ωB97M-V//ωB97X-D3(BJ) run on gas-phase addition pathway from WOF₄ + SiH₄ to WH(SiH₃O)F₄ (remark: not checked against measurements) finished: heat of reaction ΔH at 298 K = 9.4 kJ/mol, molar Gibbs energy change on reaction at 100 °C and a pressure of 1 bar = 51.5 kJ/mol, molar Gibbs energy change on reaction at 200 °C and a pressure of 1 bar = 64.0 kJ/mol, molar Gibbs energy change on reaction at 300 °C and a pressure of 1 bar = 76.6 kJ/mol, molar Gibbs energy change on reaction at 400 °C and a pressure of 1 bar = 89.1 kJ/mol
ωB97M(2)//PBE0-D3(BJ) run on gas-phase reaction AlEt2Cl + HF → AlEt2F + HCl finished: heat of reaction at 298 K (ΔH, negative if exothermic) = -19.9 kJ/mol